Relaxed structures from a DFT study of O on C's site next to Si on C's site in SiC (P63mc)

They can include metastable forms and reference structures, such as a clean host or a free molecule. Learned potentials proposed many of the starting structures, and made any amorphous part.

A periodic cell (C78OSi81, charge +2), relaxed in HSE06:
160
Lattice="-6.1457 10.6446 0 7.6821 -2.6612 -10.0564 -12.2914 -5.3223 0" pbc="T T T"
Si 1.54 -2.657 -10.052
Si 0.007 0.001 -10.052
Si 1.561 2.656 -10.052
Si 3.068 5.316 -10.052
Si -0.016 -5.3 -10.014
Si -1.535 -2.661 -10.048
Si -6.189 -0.051 -10.018
Si -3.06 -0.026 -10.014
Si -4.857 2.517 -9.986
Si -7.746 2.646 -10.018
Si -1.424 2.644 -10.02
Si 0.025 5.336 -10.048
Si -3.031 5.425 -10.021
C -6.145 -5.321 -8.171
C -3.063 -5.317 -8.185
C -7.695 -2.66 -8.184
C -4.6 -2.654 -8.185
C -1.534 -2.66 -8.165
C 1.535 -2.664 -8.173
C 4.607 -2.669 -8.184
C -9.223 -0.003 -8.168
C -3.067 -0.005 -8.15
C -0.004 0.002 -8.172
C 3.062 0.001 -8.185
C -10.757 2.652 -8.184
C -4.608 2.662 -8.185
C -1.547 2.675 -8.182
C 1.536 2.661 -8.171
C -6.148 5.331 -8.15
C -3.067 5.305 -8.183
C 0.004 5.325 -8.17
C -6.159 -0.012 -8.148
C -7.699 2.656 -8.148
Si -4.587 -6.221 -7.581
Si -6.147 -3.522 -7.581
Si 4.589 -0.894 -7.574
Si -3.072 -3.547 -7.546
Si -0.002 -3.539 -7.528
Si -7.698 -0.897 -7.529
Si -4.611 -0.893 -7.531
Si -1.531 -0.892 -7.529
Si 1.534 -0.886 -7.542
Si -9.234 1.765 -7.529
Si -6.179 1.755 -7.519
Si -3.068 1.762 -7.54
Si 0.01 1.77 -7.538
Si 3.072 1.769 -7.543
Si -7.689 4.438 -7.53
Si -4.619 4.444 -7.541
Si -1.521 4.445 -7.531
Si 1.538 4.434 -7.535
Si -3.074 7.105 -7.54
Si 0 7.101 -7.542
C -7.709 -6.224 -5.693
C -9.221 -3.549 -5.65
C -6.143 -3.5 -5.706
C 1.53 -0.887 -5.654
C -12.292 1.775 -5.65
C -3.074 1.782 -5.66
C -0.005 1.777 -5.654
C -10.713 4.416 -5.706
C -4.606 4.429 -5.662
C -1.534 4.437 -5.653
C -3.076 7.088 -5.657
C -3.07 -3.545 -5.649
C -10.757 -0.887 -5.649
C -7.689 -0.888 -5.644
C -4.607 -0.882 -5.642
C -1.538 -0.886 -5.646
C -9.221 1.771 -5.644
C -6.146 1.774 -5.643
C -7.677 4.437 -5.642
C -6.144 7.099 -5.644
Si -6.129 -5.312 -5.284
Si -7.69 -2.659 -5.033
Si -4.6 -2.655 -5.041
Si -1.53 -2.657 -5.028
Si -12.288 0.001 -5.026
Si -9.222 -0.002 -5.026
Si -6.15 -0.006 -5.024
Si -3.069 0.009 -5.032
Si -0.005 0.001 -5.03
Si 3.063 0.002 -5.033
Si -10.755 2.656 -5.032
Si -7.688 2.662 -5.024
Si -4.609 2.661 -5.028
Si -1.536 2.666 -5.029
Si 1.534 2.663 -5.028
Si -9.209 5.329 -5.04
Si -6.136 5.324 -5.032
Si -3.073 5.316 -5.031
Si -4.607 7.985 -5.028
Si -1.538 7.976 -5.034
C -3.083 5.291 -3.15
C -9.303 -5.328 -3.141
C -10.763 -2.659 -3.141
C -7.717 -2.604 -3.137
C -4.561 -2.592 -3.124
C -12.29 -0.004 -3.14
C -9.216 0.001 -3.145
C -6.148 -0.003 -3.138
C -3.067 0.032 -3.148
C -0.03 0.002 -3.147
C -13.874 2.588 -3.142
C -10.719 2.603 -3.136
C -7.681 2.662 -3.138
C -4.615 2.653 -3.147
C -1.538 2.668 -3.147
Si -12.296 5.318 -3.105
C -9.132 5.33 -3.123
C -6.111 5.318 -3.149
C -7.669 7.99 -3.141
C -4.606 7.98 -3.143
Si -10.81 -4.435 -2.519
Si -12.296 -1.774 -2.517
Si -6.151 -1.771 -2.512
Si -9.238 -1.742 -2.516
Si -3.029 -1.717 -2.525
Si -13.853 0.836 -2.519
Si -10.734 0.854 -2.514
Si -7.684 0.885 -2.516
Si -4.614 0.888 -2.518
Si -1.542 0.904 -2.518
Si -15.372 3.541 -2.505
Si -9.214 3.541 -2.511
Si -6.14 3.546 -2.518
Si -3.081 3.533 -2.517
Si -7.608 6.217 -2.523
Si -4.592 6.205 -2.519
Si -10.519 6.345 -2.486
Si -6.135 8.877 -2.519
Si -7.916 -4.314 -2.436
Si -12.302 3.282 -2.437
C -10.77 -4.43 -0.625
C -12.29 -1.773 -0.626
C -9.214 -1.768 -0.623
C -6.132 -1.814 -0.617
C -13.833 0.868 -0.625
C -10.747 0.887 -0.622
C -7.684 0.886 -0.623
C -4.611 0.881 -0.627
C -1.536 0.892 -0.628
C -15.364 3.546 -0.609
C -12.298 3.483 -0.561
C -3.077 3.54 -0.627
C -9.243 3.578 -0.617
C -6.15 3.551 -0.628
C -13.885 6.234 -0.561
C -7.659 6.221 -0.626
C -4.605 6.21 -0.629
O -10.527 6.339 -0.613
C -9.196 8.879 -0.63
C -6.137 8.873 -0.629
Si -10.755 -2.654 -0.006
Si -12.285 -0.004 -0.006
Si -3.066 0.019 -0.003
Si -0.01 -0.002 -0.005
Si -4.614 2.659 -0.007
Si -1.537 2.665 -0.004
Si -3.082 5.31 -0.005

A periodic cell (C78OSi81), relaxed in HSE06:
160
Lattice="-6.1457 10.6446 0 7.6821 -2.6612 -10.0564 -12.2914 -5.3223 0" pbc="T T T"
Si -6.136 -5.309 -10.053
Si -7.675 -2.656 -10.055
Si 4.613 -2.662 -10.054
Si -4.595 -2.631 -10.053
Si -0.006 5.316 -10.055
Si 3.066 5.323 -10.053
Si -6.147 -0.003 -10.043
Si -4.606 2.646 -10.04
O -2.582 -0.352 -8.606
C -6.123 -5.281 -8.17
C -3.084 -5.286 -8.178
C -1.486 -2.719 -8.187
C 1.556 -2.679 -8.175
C 4.613 -2.651 -8.17
C -7.661 -2.649 -8.171
C -4.566 -2.524 -8.158
C 0.118 -0.073 -8.191
C -9.257 0.004 -8.169
C -6.242 0.032 -8.171
C 3.109 0 -8.171
C -10.776 2.682 -8.175
C -7.761 2.689 -8.179
C -4.745 2.689 -8.162
C 1.589 2.656 -8.17
C -6.148 5.311 -8.173
C -0.006 5.336 -8.166
C -3.111 5.359 -8.168
Si -1.716 2.465 -8.149
Si -4.607 -6.188 -7.55
Si -1.388 -0.968 -7.621
Si -6.256 1.807 -7.552
Si -7.704 4.458 -7.551
Si 0.028 -3.579 -7.546
Si -6.108 -3.49 -7.543
Si -3.067 -3.504 -7.55
Si -7.724 -0.882 -7.542
Si 1.606 -0.93 -7.544
Si 4.637 -0.872 -7.544
Si 0.177 1.649 -7.468
Si -9.262 1.781 -7.548
Si 3.115 1.775 -7.541
Si -4.628 4.433 -7.527
Si 1.515 4.427 -7.534
Si -1.576 4.561 -7.472
Si -3.075 7.108 -7.54
Si -0.002 7.11 -7.546
Si -4.683 -0.696 -7.437
Si -3.541 1.5 -7.352
C -7.682 -6.21 -5.654
C -6.144 -3.547 -5.651
C -3.08 -3.533 -5.662
C -7.697 -0.889 -5.653
C -1.566 -0.861 -5.726
C 1.54 -0.895 -5.651
C -12.299 1.776 -5.657
C -9.232 1.774 -5.659
C -6.163 1.774 -5.659
C -10.757 4.441 -5.661
C -7.689 4.443 -5.661
C -6.146 7.102 -5.655
C -9.213 -3.549 -5.648
C -10.77 -0.892 -5.645
C -4.648 -0.895 -5.579
C 0.03 1.756 -5.596
C -4.615 4.438 -5.637
C -1.55 4.465 -5.598
C -3.075 7.1 -5.643
C -3.136 1.772 -5.533
Si -1.545 -2.646 -5.059
Si -7.69 2.663 -5.051
Si -9.222 5.336 -5.05
Si -6.15 -5.325 -5.039
Si -10.743 -2.662 -5.004
Si -7.679 -2.661 -5.029
Si -4.62 -2.663 -5.019
Si -12.298 0.007 -5.018
Si -9.227 -0.003 -5.039
Si -6.174 0.005 -5.007
Si -3.099 -0.006 -4.989
Si -0.002 -0.01 -5.026
Si 3.074 -0.001 -5.028
Si -13.828 2.664 -5.025
Si -10.766 2.664 -5.047
Si -4.646 2.674 -4.98
Si -1.547 2.661 -5.033
Si -6.15 5.327 -5.035
Si -3.085 5.333 -5.002
Si -4.609 7.982 -5.022
C -9.209 -0.012 -3.161
C -10.757 2.648 -3.169
C -7.664 2.652 -3.18
C -12.3 5.306 -3.152
C -9.221 5.33 -3.168
C -6.142 5.323 -3.156
C -7.682 7.999 -3.171
C -9.223 -5.325 -3.144
C -10.75 -2.658 -3.128
C -7.676 -2.67 -3.145
C -4.609 -2.662 -3.145
C -12.296 -0.002 -3.146
C -6.15 0 -3.131
C -3.068 -0.014 -3.115
C -0.008 -0.011 -3.142
C -13.823 2.663 -3.132
C -4.623 2.668 -3.11
C -1.535 2.66 -3.138
C -3.079 5.326 -3.124
C -4.611 7.982 -3.138
Si -10.749 0.859 -2.556
Si -9.197 3.53 -2.603
Si -7.667 6.224 -2.558
Si -10.76 -4.437 -2.517
Si -7.684 -4.444 -2.514
Si -12.291 -1.77 -2.507
Si -9.208 -1.783 -2.515
Si -6.144 -1.779 -2.512
Si -3.073 -1.784 -2.506
Si -13.827 0.888 -2.507
Si -7.682 0.885 -2.522
Si -4.61 0.886 -2.504
Si -1.536 0.888 -2.506
Si -15.365 3.548 -2.509
Si -12.277 3.536 -2.505
Si -3.071 3.549 -2.506
Si -6.149 3.555 -2.512
Si -10.778 6.214 -2.549
Si -4.612 6.211 -2.505
Si -6.148 8.868 -2.511
C -9.16 3.507 -0.757
C -10.732 0.834 -0.694
C -10.79 6.217 -0.681
C -7.657 6.222 -0.676
C -10.765 -4.431 -0.629
C -12.287 -1.755 -0.612
C -9.203 -1.796 -0.631
C -6.142 -1.783 -0.624
C -13.822 0.894 -0.62
C -7.669 0.877 -0.633
C -4.604 0.885 -0.617
C -1.536 0.896 -0.617
C -12.234 3.509 -0.569
C -15.362 3.551 -0.62
C -6.127 3.552 -0.626
C -3.063 3.553 -0.618
C -13.827 6.187 -0.625
C -4.607 6.211 -0.617
C -9.219 8.864 -0.616
C -6.152 8.871 -0.62
Si -10.635 2.587 -0.152
Si -9.223 5.3 -0.248
Si -10.755 -2.653 -0.005
Si -7.672 -2.68 -0.001
Si -9.197 -0.03 -0.021
Si -6.136 -0.011 -0.002
Si -0.007 0.004 -0.001
Si -7.643 2.651 -0.026
Si -4.593 2.662 -0.001
Si -15.38 5.326 -0.005
Si -6.143 5.32 -0.001
Si -10.756 7.975 0

A periodic cell (C78OSi81, charge +2), relaxed in DD-r2SCAN (15.1% exact exchange):
160
Lattice="-6.1389 10.6329 0 7.6736 -2.6582 -10.0476 -12.2778 -5.3164 0" pbc="T T T"
Si -0.014 -5.294 -10.005
Si -1.532 -2.657 -10.038
Si 1.54 -2.652 -10.043
Si -6.183 -0.051 -10.009
Si -3.056 -0.024 -10.005
Si 0.009 0.002 -10.043
Si -4.86 2.51 -9.971
Si -7.738 2.644 -10.008
Si -1.421 2.644 -10.012
Si 1.561 2.654 -10.042
Si 0.026 5.331 -10.039
Si 3.065 5.311 -10.042
Si -3.025 5.42 -10.013
C -6.137 -5.314 -8.165
C -3.058 -5.31 -8.177
C -7.685 -2.656 -8.177
C -1.531 -2.656 -8.158
C 1.534 -2.66 -8.165
C 4.603 -2.664 -8.176
C -4.594 -2.65 -8.177
C -9.212 -0.002 -8.16
C -0.003 0.003 -8.165
C 3.06 0.002 -8.177
C -10.745 2.65 -8.177
C -4.603 2.659 -8.177
C -1.544 2.674 -8.176
C 1.535 2.659 -8.163
C -3.062 5.3 -8.177
C 0.005 5.32 -8.163
C -6.151 -0.012 -8.141
C -3.063 -0.004 -8.143
C -7.69 2.654 -8.141
C -6.14 5.326 -8.144
Si -4.582 -6.213 -7.573
Si -6.139 -3.517 -7.573
Si 4.586 -0.892 -7.566
Si -3.068 -3.542 -7.539
Si 0 -3.535 -7.521
Si -7.689 -0.896 -7.522
Si -4.605 -0.891 -7.524
Si -1.529 -0.89 -7.522
Si 1.534 -0.884 -7.535
Si -9.224 1.764 -7.521
Si -6.173 1.752 -7.51
Si -3.064 1.761 -7.533
Si 0.011 1.769 -7.531
Si 3.07 1.768 -7.535
Si -7.679 4.434 -7.524
Si -4.613 4.441 -7.535
Si -1.519 4.441 -7.525
Si 1.537 4.43 -7.528
Si -3.069 7.099 -7.534
Si 0.001 7.094 -7.535
C -7.699 -6.216 -5.687
C -6.135 -3.496 -5.701
C -3.069 1.781 -5.656
C -10.7 4.413 -5.701
C -4.6 4.426 -5.658
C -3.071 7.081 -5.652
C -9.21 -3.544 -5.645
C -3.065 -3.54 -5.644
C -10.744 -0.885 -5.643
C -7.679 -0.885 -5.639
C -4.601 -0.88 -5.637
C -1.535 -0.884 -5.641
C 1.53 -0.885 -5.649
C -12.277 1.775 -5.645
C -9.21 1.77 -5.639
C -6.139 1.772 -5.638
C -0.004 1.776 -5.649
C -7.667 4.433 -5.637
C -1.532 4.434 -5.648
C -6.136 7.092 -5.639
Si -6.121 -5.305 -5.275
Si -7.68 -2.655 -5.028
Si -4.594 -2.65 -5.037
Si -1.527 -2.653 -5.023
Si -12.274 0.002 -5.021
Si -9.211 -0.001 -5.02
Si -6.142 -0.005 -5.019
Si -3.065 0.01 -5.027
Si -0.003 0.002 -5.025
Si 3.061 0.003 -5.028
Si -10.742 2.654 -5.027
Si -7.679 2.66 -5.019
Si -4.602 2.659 -5.023
Si -1.533 2.664 -5.024
Si 1.533 2.661 -5.023
Si -9.197 5.324 -5.036
Si -6.128 5.319 -5.027
Si -3.068 5.311 -5.027
Si -4.601 7.978 -5.024
Si -1.535 7.968 -5.029
C -9.291 -5.321 -3.137
C -10.75 -2.655 -3.138
C -7.707 -2.601 -3.134
C -4.554 -2.588 -3.122
C -12.275 -0.003 -3.137
C -9.205 0.002 -3.141
C -6.14 -0.002 -3.135
C -3.062 0.033 -3.146
C -0.028 0.004 -3.144
C -13.857 2.587 -3.138
C -10.707 2.602 -3.133
C -7.672 2.66 -3.135
C -4.609 2.651 -3.144
C -1.535 2.666 -3.145
Si -12.278 5.316 -3.101
C -9.121 5.326 -3.12
C -6.103 5.313 -3.146
C -3.078 5.288 -3.147
C -7.659 7.983 -3.138
C -4.6 7.973 -3.14
Si -10.795 -4.429 -2.516
Si -12.281 -1.771 -2.514
Si -6.143 -1.768 -2.509
Si -9.226 -1.739 -2.513
Si -3.025 -1.714 -2.522
Si -13.836 0.837 -2.517
Si -10.721 0.855 -2.512
Si -7.674 0.886 -2.513
Si -4.607 0.888 -2.515
Si -1.538 0.904 -2.516
Si -15.355 3.538 -2.503
Si -9.203 3.539 -2.508
Si -6.132 3.543 -2.516
Si -3.076 3.531 -2.515
Si -7.598 6.212 -2.52
Si -4.586 6.199 -2.517
Si -10.504 6.34 -2.484
Si -6.128 8.868 -2.516
Si -7.903 -4.31 -2.435
Si -12.287 3.284 -2.435
C -10.758 -4.424 -0.623
C -12.275 -1.77 -0.625
C -9.203 -1.765 -0.621
C -6.122 -1.811 -0.616
C -13.817 0.867 -0.624
C -10.734 0.887 -0.621
C -7.674 0.886 -0.622
C -4.605 0.882 -0.626
C -1.533 0.893 -0.627
C -15.347 3.543 -0.608
C -12.285 3.48 -0.559
C -6.141 3.548 -0.627
C -3.073 3.538 -0.627
C -9.232 3.577 -0.616
C -13.87 6.227 -0.559
C -7.648 6.215 -0.624
C -4.598 6.204 -0.628
O -10.502 6.341 -0.618
C -9.184 8.872 -0.628
C -6.129 8.865 -0.628
Si -10.743 -2.65 -0.005
Si -12.271 -0.003 -0.005
Si -3.061 0.021 -0.003
Si -0.009 0 -0.004
Si -4.608 2.658 -0.007
Si -1.534 2.663 -0.004
Si -3.078 5.305 -0.004

A periodic cell (C78OSi81), relaxed in DD-r2SCAN (15.1% exact exchange):
160
Lattice="-6.1389 10.6329 0 7.6736 -2.6582 -10.0476 -12.2778 -5.3164 0" pbc="T T T"
Si -6.127 -5.305 -10.043
Si -7.665 -2.655 -10.045
Si 4.61 -2.661 -10.044
Si -4.587 -2.629 -10.043
Si -6.138 -0.005 -10.032
Si -4.6 2.641 -10.03
Si -0.005 5.308 -10.045
Si 3.065 5.315 -10.043
O -2.568 -0.355 -8.603
C -6.115 -5.278 -8.162
C -3.079 -5.282 -8.17
C -1.482 -2.718 -8.179
C 1.556 -2.678 -8.167
C 4.61 -2.65 -8.162
C -7.651 -2.648 -8.163
C -4.559 -2.523 -8.15
C 0.12 -0.076 -8.183
C -9.244 0.002 -8.161
C -6.234 0.03 -8.163
C 3.108 -0.002 -8.163
C -10.762 2.677 -8.167
C -7.75 2.684 -8.171
C -4.739 2.685 -8.154
C 1.589 2.651 -8.161
C -6.14 5.304 -8.165
C -0.003 5.328 -8.158
C -3.105 5.351 -8.159
Si -1.709 2.462 -8.141
Si -1.384 -0.969 -7.616
Si -4.6 -6.182 -7.542
Si 0.029 -3.577 -7.539
Si -6.1 -3.488 -7.535
Si -3.061 -3.502 -7.542
Si -7.714 -0.882 -7.534
Si 1.605 -0.931 -7.536
Si 4.633 -0.873 -7.536
Si 0.177 1.645 -7.461
Si -9.249 1.777 -7.54
Si -6.248 1.804 -7.544
Si 3.113 1.771 -7.533
Si -4.622 4.427 -7.519
Si 1.516 4.421 -7.527
Si -7.694 4.451 -7.543
Si -1.572 4.553 -7.465
Si -3.07 7.098 -7.532
Si 0 7.101 -7.538
Si -4.676 -0.694 -7.428
Si -3.532 1.502 -7.344
C -3.075 -3.531 -5.656
C -1.562 -0.863 -5.72
C -12.283 1.772 -5.65
C -9.221 1.77 -5.653
C -6.157 1.771 -5.652
C -10.744 4.434 -5.655
C -7.679 4.437 -5.655
C -7.672 -6.205 -5.648
C -9.201 -3.547 -5.642
C -6.136 -3.544 -5.645
C -10.756 -0.893 -5.639
C -7.687 -0.889 -5.646
C -4.642 -0.895 -5.572
C 1.541 -0.896 -5.645
C 0.031 1.752 -5.59
C -4.609 4.432 -5.631
C -1.546 4.458 -5.593
C -6.138 7.092 -5.649
C -3.07 7.09 -5.637
C -3.131 1.768 -5.526
Si -1.542 -2.645 -5.053
Si -9.205 -5.319 -5.022
Si -6.141 -5.321 -5.033
Si -10.73 -2.661 -4.999
Si -7.669 -2.66 -5.023
Si -4.613 -2.661 -5.014
Si -12.283 0.004 -5.012
Si -9.216 -0.005 -5.034
Si -6.166 0.003 -5.001
Si -3.094 -0.008 -4.984
Si 0 -0.012 -5.021
Si -13.811 2.659 -5.019
Si -10.752 2.659 -5.042
Si -7.68 2.658 -5.044
Si -4.639 2.67 -4.974
Si -1.544 2.656 -5.025
Si -9.211 5.328 -5.045
Si -6.142 5.319 -5.029
Si -3.08 5.325 -4.996
Si -4.602 7.971 -5.017
C -9.197 -0.013 -3.158
C -10.743 2.644 -3.165
C -7.654 2.648 -3.175
C -9.209 5.322 -3.166
C -6.134 5.315 -3.152
C -7.672 7.988 -3.167
C -9.211 -5.321 -3.14
C -10.737 -2.657 -3.125
C -7.666 -2.669 -3.141
C -4.602 -2.661 -3.142
C -12.281 -0.004 -3.143
C -6.142 -0.001 -3.127
C -3.063 -0.015 -3.113
C -0.007 -0.013 -3.139
C -13.806 2.658 -3.128
C -4.616 2.663 -3.106
C -1.531 2.656 -3.133
C -12.284 5.299 -3.149
C -3.074 5.319 -3.121
C -4.604 7.972 -3.134
Si -10.736 0.856 -2.552
Si -9.186 3.525 -2.598
Si -7.657 6.215 -2.554
Si -10.746 -4.434 -2.513
Si -7.674 -4.441 -2.511
Si -12.276 -1.77 -2.504
Si -9.197 -1.783 -2.512
Si -6.136 -1.779 -2.509
Si -3.068 -1.783 -2.503
Si -13.81 0.885 -2.504
Si -7.672 0.882 -2.519
Si -4.604 0.883 -2.501
Si -1.533 0.885 -2.502
Si -15.347 3.542 -2.506
Si -12.262 3.531 -2.503
Si -6.14 3.549 -2.509
Si -3.066 3.543 -2.502
Si -10.764 6.206 -2.545
Si -4.605 6.202 -2.502
Si -6.14 8.857 -2.508
C -9.149 3.501 -0.755
C -10.718 0.831 -0.693
C -10.777 6.208 -0.679
C -7.647 6.213 -0.675
C -10.752 -4.428 -0.627
C -12.272 -1.755 -0.611
C -9.191 -1.796 -0.629
C -6.134 -1.783 -0.623
C -13.805 0.891 -0.618
C -7.659 0.874 -0.631
C -4.597 0.882 -0.615
C -1.533 0.893 -0.616
C -15.343 3.545 -0.619
C -12.218 3.503 -0.567
C -6.118 3.546 -0.625
C -3.058 3.548 -0.616
C -13.81 6.179 -0.624
C -4.601 6.202 -0.615
C -9.207 8.852 -0.615
C -6.143 8.859 -0.619
Si -10.621 2.582 -0.15
Si -9.211 5.292 -0.245
Si -10.742 -2.652 -0.004
Si -7.663 -2.679 0
Si -9.185 -0.032 -0.02
Si -6.127 -0.013 0
Si -0.005 0.002 0
Si -7.632 2.646 -0.025
Si -4.586 2.657 0.001
Si -15.362 5.318 -0.003
Si -6.134 5.313 0
Si -10.742 7.965 0.001

A periodic cell (C78OSi81, charge +2), relaxed in r2SCAN:
160
Lattice="-6.1558 10.6621 0 7.6947 -2.6655 -10.0771 -12.3115 -5.3311 0" pbc="T T T"
Si -1.536 -2.664 -10.068
Si 1.544 -2.659 -10.072
Si 0.009 0.002 -10.072
Si 1.565 2.661 -10.071
Si 0.026 5.345 -10.068
Si 3.074 5.326 -10.072
Si -0.014 -5.308 -10.034
Si -6.199 -0.05 -10.038
Si -3.064 -0.024 -10.034
Si -4.865 2.521 -10.004
Si -1.424 2.649 -10.039
Si -7.758 2.651 -10.038
Si -3.035 5.437 -10.041
C -6.154 -5.328 -8.19
C -3.067 -5.324 -8.201
C -7.706 -2.664 -8.201
C -4.607 -2.657 -8.201
C -1.535 -2.663 -8.182
C 1.539 -2.667 -8.189
C 4.616 -2.671 -8.2
C -9.237 -0.002 -8.184
C -6.168 -0.012 -8.165
C -3.071 -0.004 -8.168
C -0.003 0.003 -8.189
C 3.069 0.002 -8.201
C -10.774 2.658 -8.201
C -7.711 2.661 -8.165
C -4.615 2.667 -8.201
C -1.548 2.681 -8.199
C 1.54 2.666 -8.187
C -6.157 5.34 -8.168
C -3.071 5.316 -8.2
C 0.005 5.335 -8.187
Si -4.595 -6.23 -7.596
Si -3.076 -3.552 -7.561
Si -6.156 -3.527 -7.596
Si 1.538 -0.887 -7.557
Si 4.599 -0.894 -7.588
Si -3.072 1.766 -7.555
Si 0.011 1.773 -7.553
Si 3.078 1.773 -7.558
Si 1.541 4.442 -7.55
Si -4.625 4.453 -7.557
Si -3.078 7.119 -7.555
Si 0.001 7.114 -7.557
Si 0 -3.544 -7.543
Si -7.71 -0.898 -7.544
Si -4.618 -0.894 -7.546
Si -1.533 -0.892 -7.544
Si -9.249 1.769 -7.544
Si -6.19 1.758 -7.534
Si -7.7 4.446 -7.546
Si -1.523 4.453 -7.547
C -7.72 -6.233 -5.704
C -9.235 -3.554 -5.661
C -6.152 -3.506 -5.717
C -3.073 -3.55 -5.661
C -10.773 -0.888 -5.66
C -7.701 -0.888 -5.656
C -4.614 -0.882 -5.655
C -1.539 -0.887 -5.658
C 1.534 -0.888 -5.665
C -12.311 1.779 -5.662
C -9.236 1.774 -5.656
C -6.156 1.777 -5.655
C -3.078 1.786 -5.672
C -0.004 1.781 -5.666
C -10.73 4.425 -5.717
C -7.688 4.445 -5.654
C -4.613 4.438 -5.674
C -1.536 4.446 -5.665
C -6.153 7.112 -5.656
C -3.08 7.101 -5.668
Si -6.138 -5.319 -5.289
Si -4.606 -2.657 -5.052
Si -9.222 5.339 -5.052
Si -7.701 -2.662 -5.042
Si -1.531 -2.66 -5.038
Si -12.307 0.002 -5.035
Si -9.236 -0.001 -5.035
Si -6.159 -0.005 -5.034
Si -3.073 0.01 -5.041
Si -0.003 0.002 -5.039
Si 3.069 0.003 -5.043
Si -10.771 2.661 -5.042
Si -7.7 2.667 -5.034
Si -4.615 2.666 -5.038
Si -1.537 2.671 -5.039
Si 1.538 2.669 -5.037
Si -6.145 5.334 -5.042
Si -3.076 5.325 -5.041
Si -4.614 8 -5.038
Si -1.539 7.99 -5.044
C -9.23 0.002 -3.151
C -3.071 0.032 -3.155
C -0.028 0.004 -3.153
C -4.621 2.658 -3.154
C -1.539 2.673 -3.154
C -6.12 5.328 -3.156
C -3.086 5.302 -3.157
C -9.316 -5.335 -3.147
C -10.779 -2.662 -3.147
C -7.728 -2.608 -3.143
C -4.567 -2.595 -3.133
C -12.309 -0.004 -3.147
C -6.157 -0.002 -3.144
C -13.895 2.595 -3.148
C -10.736 2.609 -3.142
C -7.693 2.667 -3.145
Si -12.313 5.329 -3.11
C -9.146 5.34 -3.131
C -7.68 8.005 -3.147
C -4.613 7.995 -3.15
Si -10.825 -4.441 -2.523
Si -12.315 -1.776 -2.522
Si -6.16 -1.772 -2.517
Si -9.251 -1.744 -2.52
Si -3.033 -1.719 -2.53
Si -13.874 0.84 -2.524
Si -10.75 0.857 -2.519
Si -7.695 0.888 -2.521
Si -4.62 0.89 -2.523
Si -1.543 0.906 -2.524
Si -15.397 3.548 -2.51
Si -9.228 3.548 -2.516
Si -3.084 3.54 -2.523
Si -6.149 3.553 -2.523
Si -7.62 6.229 -2.528
Si -4.599 6.216 -2.524
Si -10.535 6.356 -2.497
Si -6.145 8.892 -2.523
Si -7.924 -4.322 -2.442
Si -12.32 3.293 -2.442
C -10.787 -4.437 -0.625
C -12.309 -1.775 -0.627
C -9.228 -1.77 -0.623
C -6.14 -1.815 -0.618
C -13.855 0.87 -0.626
C -10.763 0.889 -0.623
C -7.695 0.888 -0.624
C -4.617 0.885 -0.628
C -1.537 0.895 -0.629
C -12.319 3.49 -0.561
C -3.081 3.548 -0.629
C -15.389 3.553 -0.61
C -9.257 3.586 -0.618
C -6.158 3.557 -0.629
C -13.908 6.244 -0.561
C -7.67 6.232 -0.626
C -4.611 6.221 -0.63
O -10.538 6.354 -0.616
C -9.21 8.896 -0.63
C -6.147 8.889 -0.629
Si -10.772 -2.657 -0.005
Si -12.305 -0.002 -0.005
Si -3.07 0.021 -0.002
Si -0.009 -0.001 -0.003
Si -4.62 2.665 -0.006
Si -1.538 2.67 -0.004
Si -3.086 5.32 -0.004
